[r2SCAN on HSE06 geometries] wurtzite GaN (P63mc), As on N's site next to Be on Ga's site, charge 0, spin 1/2, about Cs symmetry, nucleus: Ga with 3 N at 1.92 to 1.93 Å and 1 As at 2.30 Å, 2.3 Å from the atom with the most spin: quadrupole coupling eQVzz/h of ⁶⁹Ga = 13.1 MHz, net spin on the atom (in its Voronoi cell) = 0.013 electrons
[HSE06] β-Ga2O3 (C2/m), Ag on Ga's site, charge 0, spin 1, on the Ga site with 6 O at a mean 2.00 Å, about Cs symmetry, nucleus: Ga with 6 O at 1.93 to 2.06 Å, 3.08 Å from the atom with the most spin, mean of 2 alike: quadrupole coupling eQVzz/h of ⁶⁹Ga = -5.62 MHz, field-gradient asymmetry η = 0.81, net spin on the atom (in its Voronoi cell) = -0.002 electrons, net s spin on the atom (in its PAW sphere) = -0.002 electrons, net p spin on the atom (in its PAW sphere) = -0.002 electrons